compound, space group, case, method, remark, result, experimental value
the reaction Ta(NH2)Br3* → Ta(NH2)Br2* + Br* on N-terminated ε-TaN(10-11), -, -, RPBE//rev-vdW-DF2, this method puts whole depositions too far uphill, ΔE_rxn (species adsorbed separately) -0.84 eV, -
adsorbed NH2NH on Mo(110) (cyclopentadienyl precoverage 1.7 nm⁻²), -, 1.75 nm² cell, RPBE//rev-vdW-DF2, the same calculation in rev-vdW-DF2 missed its lab check on clean surfaces; the clean surface's cell may differ in width, adsorption energy difference from the bare surface (positive if weaker) 0.36 eV, -
V_O in a-InGaZnO4 (cooling rate 270 K/ps), -, 168-atom sample no. 2, r2SCAN meta-GGA, a learned potential made the glass; not checked against measurements; the RPA puts such levels lower in energy; corrected for the glass's own relaxation, "defect level +2/0 below EC (positive = below the CBM), with each charge state at its minimum-energy site -0.41 eV", -
polar Pca2₁ phase of ZrO2 with 6.25 cat.% Ge, -, "(001) film at +1% biaxial strain, one quasi-random Zr30Ge2O64 cell", r²SCAN+rVV10, -, average Bader charge of Ge 2.51 e; average Bader charge of Zr 2.69 e; average Bader charge of O -1.34 e, -
an isolated pair of neutral Co and Lu atoms, -, "lowest electronic state found, classical scattering by the repulsive part of the potential, by centre-of-mass energy", scalar-relativistic MP2, "not checked against measurements; less sure, as one determinant describes the pair poorly; far from CCSD(T), as second order isn't enough", transport cross section at 100 eV 3.77 Å²; transport cross section at 300 eV 2.53 Å², -
"methylated a-SiO2 representing SiOCH, with surface densities of 2.8 nm⁻² for Si-CH3 and 1.4 nm⁻² for OH", -, "reaction [C2H3O2]* + RuCpEt(CO)2 → [C2H3O2]Ru(C5H5)Et(CO)* + CO (RuCpEt(CO)2 = dicarbonyl(cyclopentadienyl)(ethyl)ruthenium) at a full inhibitor layer of acetic acid (bound by AcOH + OH* → C2H3O2* + H2O; 0.7 per nm²), 1.45 nm² cell", r²SCAN+rVV10, not checked against measurements; an unconfirmed saddle; one patch of a glass that a learned potential made; the slab may have a lower form, apparent barrier (transition state vs. separated reactants) 1.98 eV; transition-state energy relative to the adsorbed state 2.57 eV, -
an extra Cu atom in amorphous As2Se3, -, "charge -1, Fermi level at mid-gap, mean over cells' lowest sites", r2SCAN meta-GGA, not checked against measurements; a learned potential made the glass; the guest binds to a flaw of the glass in some cells, heat of solution relative to bulk Cu -0.20 eV; solution energy referenced to the isolated Cu atom -4.09 eV, -
Au, Fm-3m, -, RPBE, -, cohesive energy per atom 2.46 eV per atom, cohesive energy = 3.82 eV per atom (sublimation enthalpy)